We ran DFT (r2SCAN) on GeRuIrTe3 in Pca2_1 and found that its net magnetic moment μ is 0.00 Bohr magnetons per atom.
We ran DFT (r2SCAN) on Ba8Sr8Ca7GdTaMo7O48 in P1 (remark: the magnetic order is undecided) and found that its net magnetic moment μ is 0.09 Bohr magnetons per atom.
We ran DFT (r2SCAN) on Cs2NaGe3As in P213 and found that its net magnetic moment μ is 0.00 Bohr magnetons per atom.
When K2Cd3Te4 in C2/c is calculated with r2SCAN+rVV10, the net magnetic moment μ is 0.00 Bohr magnetons per atom.
We ran DFT (r2SCAN) on alpha-MnS in Fm-3m and found that its net magnetic moment μ is 0.00 Bohr magnetons per atom.
We ran r2SCAN+rVV10 on Sc20O19 in I4/m and found that its net magnetic moment μ is 0.00 Bohr magnetons per atom.
We ran DFT (r2SCAN) on Mn5Co2N in Cmmm and found that its net magnetic moment μ is 0.00 Bohr magnetons per atom.
We ran DFT-LDA on YPt3Cu6Au3 in Imm2 and found that its net magnetic moment μ is 0.00 Bohr magnetons per atom.
When Ba3Sr2Sc4NbO13 in P4/mmm is calculated with DFT (r2SCAN) (remark: the magnetic order is undecided), the net magnetic moment μ is 0.04 Bohr magnetons per atom.
We ran DFT (r2SCAN) on CuZn2GaTe4 in Pc and found that its net magnetic moment μ is 0.00 Bohr magnetons per atom.
We ran r2SCANh on scheelite-type BaMoO4 in I4_1/a and found that its net magnetic moment μ is 0.00 Bohr magnetons per atom.
We ran DFT (r2SCAN) on Ti5CuSb3 in P6_3/mcm and found that its net magnetic moment μ is 0.00 Bohr magnetons per atom.